Computed values

## CoPdP (P4/nmm), (100) surface, 7.1 Å film
r²SCAN results
surface formation energy: 1.78 J m⁻²

## CdHg₄STe₄ (Imm2)
Stillinger-Weber (force field) results
min. optical phonon freq. at Γ (imag. as negative): 34.99 cm⁻¹